| Formula | Symmetry | Method | Result |
|---|---|---|---|
| monoclinic AgBi<sub>2</sub>ClSe<sub>3</sub> | P2<sub>1</sub>/m | r2SCAN+rVV10 | √⟨u_a²⟩ of Se at 298 K 0.114 Å; b-axis RMS displacement of Se at 298 K 0.104 Å; u<sub>rms</sub> of Se along c at 298 K 0.108 Å; √⟨u_a²⟩ of Cl at 298 K 0.141 Å; b-axis RMS displacement of Cl at 298 K 0.133 Å; u<sub>rms</sub> of Cl along c at 298 K 0.139 Å |
| orthorhombic Ag<sub>4</sub>Bi<sub>2</sub>O<sub>5</sub> | Pnna | r2SCAN | √⟨u_a²⟩ of Ag at 298 K 0.124 Å; b-axis RMS displacement of Ag at 298 K 0.134 Å; u<sub>rms</sub> of Ag along c at 298 K 0.130 Å; √⟨u_a²⟩ of Bi at 298 K 0.101 Å; b-axis RMS displacement of Bi at 298 K 0.106 Å; u<sub>rms</sub> of Bi along c at 298 K 0.109 Å |
| Bi2FeInO6 | R3 | r2SCAN+U | u<sub>rms</sub> of O along c at 298 K 0.095 Å; rms thermal displacement of O atoms normal to the c axis at 298 K 0.093 Å |
| orthorhombic Br<sub>3</sub>CsPb | - | r2SCAN+rVV10 | √⟨u_a²⟩ of Br at 298 K 0.161 Å; b-axis RMS displacement of Br at 298 K 0.163 Å; u<sub>rms</sub> of Br along c at 298 K 0.164 Å |
| orthorhombic CrInMnS<sub>4</sub> | Imma | r2SCAN | √⟨u_a²⟩ of Cr at 298 K 0.078 Å; b-axis RMS displacement of Cr at 298 K 0.082 Å; u<sub>rms</sub> of Cr along c at 298 K 0.079 Å; √⟨u_a²⟩ of S at 298 K 0.087 Å; b-axis RMS displacement of S at 298 K 0.089 Å; u<sub>rms</sub> of S along c at 298 K 0.087 Å |
| monoclinic Ag<sub>3</sub>Li<sub>2</sub>O<sub>6</sub>Pu | C2/m | r2SCAN | √⟨u_a²⟩ of Pu at 298 K 0.082 Å; b-axis RMS displacement of Pu at 298 K 0.081 Å; u<sub>rms</sub> of Pu along c at 298 K 0.087 Å; √⟨u_a²⟩ of O at 298 K 0.109 Å; b-axis RMS displacement of O at 298 K 0.108 Å; u<sub>rms</sub> of O along c at 298 K 0.104 Å |
| monoclinic Cu<sub>2</sub>SSe<sub>3</sub>SiZn | Cm | r2SCAN | √⟨u_a²⟩ of Si at 298 K 0.091 Å; b-axis RMS displacement of Si at 298 K 0.087 Å; u<sub>rms</sub> of Si along c at 298 K 0.088 Å; √⟨u_a²⟩ of Se at 298 K 0.099 Å; b-axis RMS displacement of Se at 298 K 0.092 Å; u<sub>rms</sub> of Se along c at 298 K 0.096 Å |
| monoclinic AsCeO<sub>4</sub> | P2<sub>1</sub>/c | r2SCAN+U | √⟨u_a²⟩ of Ce at 298 K 0.079 Å; b-axis RMS displacement of Ce at 298 K 0.074 Å; u<sub>rms</sub> of Ce along c at 298 K 0.078 Å; √⟨u_a²⟩ of As at 298 K 0.066 Å; b-axis RMS displacement of As at 298 K 0.069 Å; u<sub>rms</sub> of As along c at 298 K 0.070 Å |